First-principles data

interstitial B at the (112)[1-10] symmetric tilt grain boundary in C11b MoSi2 (2.44 solute atoms/nm²) was studied in r²SCAN, where its shortest B-Mo distance equals 2.19 Å, its shortest B-Si distance equals 2.26 Å and its expansion normal to the boundary, relative to the clean one equals 0.07 Å.